| formula | symmetry | system | functional | total spin magnetic moment of the cell [Bohr magnetons] | maximum local spin moment [Bohr magnetons] |
|---|---|---|---|---|---|
| CrAuSe4 | P2/m | neutral missing Se atom (v(Se)) (next to 2 Cr and 1 Se), supercell of 24 atoms | DFT (r2SCAN) | 0.002 | 3.033 |
| diamond cubic Si | Fd-3m | Co substituting for Si, 1 in 32 | vdW-DF2 | 1 | 0.601 |